Calculated properties

* orthorhombic Ra$_3$Au in Immm: isotropic Eliashberg theory in PBEsol superconducting temperature by isotropic Eliashberg theory 0.0 K
* tetragonal KAuF$_2$ in I4/mcm: r2SCAN+rVV10 formation energy -1.80 eV per atom
* half-Heusler HfIrSb: r2SCAN meta-GGA formation energy -1.05 eV per atom
* CsRbCl2 in Pmma: r2SCAN+rVV10 volume 31.8 Å³ per atom